Computed values

Q: What does r2SCAN give for CuHg$_{2}$AlTe$_{3}$Se (Pc, no. 7)?
A: The electron band mass is 0.05 m₀.

Q: What does r2SCAN+rVV10 give for KBiSSe (R3m, no. 160)?
A: The electron band mass is 0.23 m₀.

Q: What does r2SCAN+D3(BJ) give for Sn3S4Se2 (R3)?
A: The electron band mass is 0.40 m₀.

Task: estimate the r2SCAN+D3(BJ) result for VSe$_{2}$N$_{3}$Cl$_{2}$ (P$\bar{1}$, no. 2) (remark: doubtful).
Answer: electron band mass 2.73 m₀

Q: What does r2SCAN give for Mg2CdSe3 (Cc)?
A: The electron band mass is 0.19 m₀.

Q: What does PBEsol+U give for Sr$_{2}$MgV$_{2}$O$_{8}$ (strontium magnesium vanadium oxide) (R$\bar{3}$m, no. 166)?
A: The electron band mass is 1.89 m₀.

Q: What does HLE17 give for K$_{2}$Ir$_{2}$TeSe$_{3}$ (Cm, no. 8) (remark: doubtful)?
A: The electron band mass is 0.41 m₀.

Q: What does r2SCAN give for a 2D sheet of In$_{3}$Ga$_{5}$Se$_{4}$S$_{4}$ (Pm, no. 6) (2 monolayers)?
A: The electron band mass is 0.23 m₀.